First-principles data

## amorphous SiO2 with 4.1 OH/nm², reaction SiMe2(nBu)(NMe2) → SiC8H21N(H)* (in which the surface's O-H bond parts, with what it took from the surface in brackets; SiMe2(nBu)(NMe2) = butyl(dimethylamino)dimethylsilane), 1.45 nm² cell, gas at 10 Pa
transition-state theory on r²SCAN+rVV10 results
remark: this method missed its lab check on sticking probabilities; one patch of a glass that a learned potential made; the product can fall back, so it assumes a further step that takes 1 s; the saddle may be that of another motion; the slab has a lower form
log10 of the net rate per site in s⁻¹, ignoring competing reactions (150 °C): 0.2
log10 of the net rate per site in s⁻¹, ignoring competing reactions (250 °C): -2.9
log10 of the net rate per site in s⁻¹, ignoring competing reactions (350 °C): -5.1
log10 of the net rate per site in s⁻¹, ignoring competing reactions (450 °C): -6.6

## amorphous Si3N4 with 4.3 NH2 and 4.3 NH per nm², carrying the product of N-H* + Ru(EtCp)2 → N-Ru(EtCp)* + EtCpH, H2 adsorbed, 1.16 nm² cell
r²SCAN+rVV10 results
remark: one patch of a glass that a learned potential made; the precursor's own reaction is doubtful; the slab has a lower form
shortest distance from the molecule's H to the surface's Si: 3.13 Å
net Bader charge of the adsorbed molecule: 0.00 e

## anatase-phase TiO2, (101) film at +3% biaxial strain, space group C2/m, the ideal anatase cell's axes
r²SCAN+rVV10 results
remark: not checked against measurements
lattice constant a: 3.701 Å
lattice constant b: 3.888 Å
lattice constant c: 9.758 Å
volume per formula unit: 35.09 Å³
largest deviation of a cell angle from 90°: 2.0 degrees

## Mo in Im-3m, Rh on Mo's site
PBEsol on r²SCAN geometries results
remark: not checked against measurements
solution energy (against bulk Rh): 0.52 eV

## low-density amorphous InGaZnO4 (5.24 g/cm³), In atom (bonded to 5 O; 3.83 Å from the defect) at an O vacancy holding one H (charge -1; as H on metal; the missing O was bonded to 2 Ga and 1 Zn; nearest metals Ga at 1.4 Å, Ga at 1.4 Å, Zn at 1.9 Å, Ga at 3.8 Å and In at 3.8 Å)
HSE06 on r²SCAN geometries results
remark: such values missed their lab check, which had only other elements; a learned potential made the glass; metals trap two of the electrons, and in HSE06 such forms are almost never as stable as charge +1
quadrupole coupling C_Q of ¹¹⁵In: 272 MHz

## diamond-cubic Ge, Li in an interstitial position, charge +1, no free-carrier scattering, 1e20 defects/cm³
r²SCAN + T-matrix and Boltzmann transport results
remark: this method missed its lab check on dopants that give free carriers
lattice thermal conductivity at 300 K (with only the defect's force-constant change, as if it had no mass): 54.4 W/(m K)

## gas-phase dissociation SiH3(SMe)⁻ (in loosely held pieces) → SiH3⁻ + SMe
ωB97M-V//ωB97X-D3(BJ) results
remark: not checked against measurements; the ion is at best metastable
dissociation energy at 0 K: 2.06 eV

## solution-phase exchange [MoO3(OH)]⁻ + H4SiO4 ⇄ [MoO3(H3SiO4)]⁻ + H2O (solvent: water), ligand, in any protonation state: silicate
ωB97M-V/C-PCM//B3LYP-D4 with no outer waters results
remark: not checked against measurements, and ωB97M-V/SMD's mean absolute error on binding constants is 8.1 log units
log10 of the equilibrium constant at 25 °C: 1.3

## B2 CuBe
r2SCAN results
lattice constant a: 2.673 Å
measured: a = 2.7 Å (γ, CsCl type, equilibrium precipitate in Cu-Be alloy)

## alpha-Fe, substitutional Mn atom
RPBE results
remark: this method missed its lab check
change in formation energy at a hydrostatic volume change of -1.5%: 60 meV
change in formation energy at a hydrostatic volume change of +1.5%: -67 meV
change in formation energy at -2% biaxial strain in the (110) plane: 98 meV
change in formation energy at +2% biaxial strain in the (110) plane: -88 meV
change in formation energy at -1% strain under uniaxial stress along [100]: 12 meV
change in formation energy at +1% strain under uniaxial stress along [100]: -13 meV

## CuAl2 in I4/mcm, P_i migration, in the fastest direction, along [001], under 1 bar each of PH3 and H2, as if the solution stayed dilute and no compound formed
r²SCAN+rVV10 + harmonic transition-state theory on rescaled r²SCAN geometries and vibrations results
remark: not checked against measurements
log10 of the permeability in atoms/(m s) (100 °C): 4.6
log10 of the permeability in atoms/(m s) (400 °C): 12.9
log10 of the permeability in atoms/(m s) (800 °C): 16.9

## surface reaction CH2CHC_ads → CHCHC_ads + H_ads on Al3Sc(111), Al/Sc termination
RPBE//rev-vdW-DF2 results
activation barrier from the adsorbed reactant: 0.64 eV

## reaction WHF5(g) + e⁻ → WF5⁺(g) + H⁻(g) + e⁻
CCSD(T)//ωB97X-D3(BJ) results
remark: not checked against measurements
thermochemical threshold energy at 0 K: 10.37 eV

## cluster of 2 Mo atoms on a single layer of 1T-HfS2, lowest form found, unreacted with the surface
HSE06+D3(BJ)//r²SCAN+rVV10 results
remark: the same calculation in r2SCAN+rVV10 missed its lab check; rests on an intact structure that is metastable against reacting with the surface
binding energy per atom against isolated adatoms (positive if bound): -0.43 eV
energy to detach one atom as an isolated adatom: -0.86 eV
binding energy per atom against free atoms (positive if bound): 2.88 eV

## dissociative ionization of gaseous Rh(NO) to Rh + NO⁺ + 2 e⁻ by electron impact
r²SCAN-D4//ωB97X-D3(BJ) results
remark: not checked against measurements; a ground state's spin is unsure; an atom's spin-orbit lowering may be too small
thermochemical threshold energy at 0 K: 12.54 eV

## an O vacancy near the interface of amorphous HfO2 on amorphous SiO2, 0.3 Å into the amorphous HfO2 from interface 1, total charge +1, reaction: H in the O vacancy → the vacancy + H on a nearby anion
r2SCAN results
remark: one path at one site in one model; the products have a lower arrangement; only H's modes are counted, with one too many at the saddle; not checked against measurements
zero-point correction to the forward barrier (with hydrogen): -0.062 eV
zero-point correction to the forward barrier (with deuterium): -0.044 eV
zero-point correction to the reverse barrier (with hydrogen): -0.098 eV
zero-point correction to the reverse barrier (with deuterium): -0.070 eV
zero-point correction to the reaction energy (with hydrogen): 0.037 eV
zero-point correction to the reaction energy (with deuterium): 0.026 eV